When fcc Rh Σ7 (321)[-111] symmetrical tilt boundary containing Al (substituted for Rh where the boundary is most open, one solute atom per 0.81 nm² of grain boundary) is calculated with r2SCAN (remark: this method missed its lab check), the segregation energy from a substitutional site in bulk Rh (negative if bound) is 0.05 eV.